Simulation summary

Within HSE06, Pd substituting for Zn in ZnMoO4 [P2/c] (1 in 4) is found to have an energy of substitution of 2.93 eV.
Mn replacing Nb (Mn_Nb) in A15 IrNb3 (1 in 24) was studied in PBEsol, where its energy of substitution equals 0.67 eV.
Bi replacing Te (Bi_Te) (4-fold site) in Nb3Sb2Te5 [I-43m] (1 in 20) was studied in PET-OMAD-S (machine-learned potential), where its energy of substitution equals 0.80 eV.
Sc replacing Ti (Sc_Ti) (next to 3 In, 8 Pd and 3 Ti) in InPd3Ti2 [P-3m1] (1 in 12) was studied in r2SCAN, where its energy of substitution equals -0.95 eV.
S replacing P (S_P) (next to 3 Hf and 3 Zr) in Zr3HfSb2P2 [P3m1] (1 in 8) was studied in PBEsol, where its energy of substitution equals -0.24 eV.
Within PET-MAD-S 1.6 (machine-learned potential), Sb substituting for Sn in SnGe11 [R3] (1 in 4) is found to have an energy of substitution of 0.38 eV.
Within PET-OMAD-S (machine-learned potential), Hf substituting for Zr in Y3Zr3TaN8 [R-3m] (1 in 12) is found to have an energy of substitution of -0.15 eV.
Within LDA, Pb replacing Al (Pb_Al) (site 1 of 2) in calcium monoaluminate (CaAl2O4) [P21/m] (1 in 8) (remark: doubtful: it includes the strain energy of another functional's geometry) is found to have an energy of substitution of 8.15 eV.